Compound	Space group	Case	Theory	Remark	Contribution of {001} to the surface area of the equilibrium crystal shape (ECS) [%]
MgZr	P4/nmm	face: (0 0 1)	DFT-r2SCAN	-	31
Zn4P2BrCl	I-42m	face: (0 0 1)	r²SCAN+rVV10	-	20
BaAg2SiSe4	I-42m	face: (0 0 1)	r²SCAN+rVV10	-	23
TiSn2O4	P42/mbc	face: (0 0 1)	DFT-r2SCAN	-	0.0
Hg2GeSiP4	I-42m	face: (0 0 1)	r²SCAN+rVV10	with most of the surface rearranged	13
Ir2TlAs2	I4/mmm	face: (0 0 1)	DFT-r2SCAN	-	65
FrRu2P2	P4/nmm	-	DFT-r2SCAN	-	49
CsRu2P2	I4/mmm	face: (0 0 1)	DFT-r2SCAN	-	55
rutile-type CrO2	-	face: (0 0 1)	DFT-r2SCAN	-	9
AgIn3As2Te2	P-4m2	-	r²SCAN+rVV10	-	32
CdIn2GeN4	I-42m	-	DFT-r2SCAN	-	0.0
BaAg2SiTe4	I-42m	face: (0 0 1)	r²SCAN+rVV10	-	24
Ti4WC4	I4/m	face: (0 0 1)	DFT-r2SCAN	-	34
Y4Te4I	I4/m	face: (0 0 1)	DFT-r2SCAN	-	32
BaIn2Al2	I4/mmm	face: (0 0 1)	r²SCAN+rVV10	-	0.0
YPt2B2C	I4/mmm	-	DFT-r2SCAN	-	8